Calculated properties

PET-OMat-S (machine-learned potential) gives Y5Ir2Sb in I4/mcm an elastic constant C44 of 32.21 GPa and a Poisson's ratio (Hill average) of 0.338.
PET-OMat-S (machine-learned potential) predicts that TiPt2Al4 in R-3m has an elastic constant C44 of 57.80 GPa, a Poisson's ratio (Hill average) of 0.311, a longitudinal speed of sound in a polycrystal of 5.229 km/s, a transverse speed of sound in a polycrystal of 2.739 km/s and an elastic Debye temperature of 362.0 K.
MACE-MPA-0 (machine-learned potential) gives Ni2AgAl3 in P4/mmm an elastic constant C44 of 48.32 GPa, a Poisson's ratio (Hill average) of 0.329, a longitudinal speed of sound in a polycrystal of 5.493 km/s, a transverse speed of sound in a polycrystal of 2.772 km/s and an elastic Debye temperature of 389.1 K.
PET-OMAD-S (machine-learned potential) predicts that HfRuPdGa in I-4m2 has an elastic constant C44 of 82.36 GPa, a Poisson's ratio (Hill average) of 0.351, a longitudinal speed of sound in a polycrystal of 4.608 km/s, a transverse speed of sound in a polycrystal of 2.209 km/s and an elastic Debye temperature of 297.6 K.
DFT-PBEsol gives KInTe2 in I4/mcm an elastic constant C44 of 9.98 GPa, a Poisson's ratio (Hill average) of 0.247, a longitudinal speed of sound in a polycrystal of 2.616 km/s, a transverse speed of sound in a polycrystal of 1.516 km/s and an elastic Debye temperature of 155.7 K.
PET-OMat-S (machine-learned potential) predicts that MgNi4P2 in R-3m has an elastic constant C44 of 21.74 GPa, a Poisson's ratio (Hill average) of 0.362, a longitudinal speed of sound in a polycrystal of 5.189 km/s, a transverse speed of sound in a polycrystal of 2.414 km/s and an elastic Debye temperature of 346.5 K.
EAM (force field) predicts that Pd4Au5 in I4/mmm has an elastic constant C44 of 53.14 GPa, a Poisson's ratio (Hill average) of 0.405, a longitudinal speed of sound in a polycrystal of 3.694 km/s, a transverse speed of sound in a polycrystal of 1.474 km/s and an elastic Debye temperature of 197.4 K.
PET-MAD-S 1.6 (machine-learned potential) gives CaMg2CdSe4 in I4/mmm an elastic constant C44 of 34.88 GPa, a Poisson's ratio (Hill average) of 0.252, a longitudinal speed of sound in a polycrystal of 4.869 km/s, a transverse speed of sound in a polycrystal of 2.802 km/s and an elastic Debye temperature of 327.1 K.